DFT results

| formula | system | method | remark | log10 of the net rate per site in s⁻¹, ignoring competing reactions (150 °C) | log10 of the net rate per site in s⁻¹, ignoring competing reactions (250 °C) | log10 of the net rate per site in s⁻¹, ignoring competing reactions (350 °C) |
|---|---|---|---|---|---|---|
| bare noncrystalline HfO<sub>2</sub> | reaction [C6H6N]* + Ru(tmm)(CO)3 → [C6H6N]Ru(tmm)(CO)2* + CO (Ru(tmm)(CO)3 = tricarbonyl(trimethylenemethane)ruthenium) at a full inhibitor layer of aniline (bound by aniline → C6H6N* + H*; 1.7 per nm²), less one molecule per cell,, supercell area 1.19 nm², p<sub>gas</sub> = 10 Pa | transition-state theory on rev-vdW-DF2//r2SCAN+rVV10 | not checked against measurements; an unconfirmed saddle; one patch of a glass that a learned potential made; the reference layer relaxed to a lower form; with estimated vibrations | -10.2 | -8.4 | -7.1 |